Computed values

- Sr2HfZrO6 [I4/m]: rSCAN (remark: doubtful: it includes the strain energy of another functional's geometry) energy of mixing from SrZrO3 and SrHfO3 in the I4/mcm structure 0.192 meV/atom